At the PBEsol level, ordered MgTe0.5Se0.5 (P-4m2) shows a highest zone-centre vibration of the computed cell of 292.8 cm⁻¹. According to PET-MAD-S 1.6 (machine-learned potential), MgCdZnTe3 (Imm2) has a highest zone-centre vibration of the computed cell of 278.2 cm⁻¹. According to PET-OMat-S (machine-learned potential), Au2SiP2 (Cmcm) has a highest zone-centre vibration of the computed cell of 538.3 cm⁻¹. At the PBEsol level, ordered Si2.5Ge0.5N4 (I-4) shows a highest zone-centre vibration of the computed cell of 935.6 cm⁻¹ and an energy of mixing from Si3N4 and Ge3N4 in the I-43d structure of 3.389 meV/atom. At the r²SCAN level, ZnCdTeSe (Pmm2) shows a highest zone-centre vibration of the computed cell of 189.1 cm⁻¹ and an energy of mixing from Cd2TeSe and Zn2TeSe in the P-4m2 structure of 13.21 meV/atom. At the PBEsol level, Y6Tl2SiC (Fm-3m) shows a highest zone-centre vibration of the computed cell of 427.2 cm⁻¹. According to PET-OMat-S (machine-learned potential), Al2SbAs (P-4m2) has a highest zone-centre vibration of the computed cell of 357.0 cm⁻¹ and an energy of mixing from AlAs and AlSb in the F-43m structure of 29.85 meV/atom. According to PBE, Zn2Cd2S3Se (Amm2) has a highest zone-centre vibration of the computed cell of 289.4 cm⁻¹ and an energy of mixing from Zn4S3Se and Cd4S3Se in the Amm2 structure of 15.25 meV/atom. According to MACE-MPA-0 (machine-learned potential), CaRuO3 (I4/mcm) has a highest zone-centre vibration of the computed cell of 660.7 cm⁻¹. At the PBEsol level, Sn2SeS (P4/mmm) shows a highest zone-centre vibration of the computed cell of 104.0 cm⁻¹. At the PET-MAD-S 1.6+D3(BJ) (machine-learned potential) level, TaVW2O11 (R3m) shows a highest zone-centre vibration of the computed cell of 1059 cm⁻¹. According to PET-OMat-S (machine-learned potential), Sc3BTl (Pm-3m) has a highest zone-centre vibration of the computed cell of 510.9 cm⁻¹. According to PET-OMat-S (machine-learned potential), Th2Co3Au (P-6m2) has a highest zone-centre vibration of the computed cell of 263.3 cm⁻¹. According to LDA, Cd3MgZn2Te6 (P31m) (remark: doubtful) has a highest zone-centre vibration of the computed cell of 289.6 cm⁻¹. According to Stillinger-Weber (force field), CdHg3Te4 (P-43m) has a highest zone-centre vibration of the computed cell of 186.6 cm⁻¹ and an energy of mixing from CdTe and HgTe in the F-43m structure of 0.013 meV/atom. According to PET-OMat-S (machine-learned potential), an atomically thin sheet of Al3BN4 has a highest zone-centre vibration of the computed cell of 1028 cm⁻¹.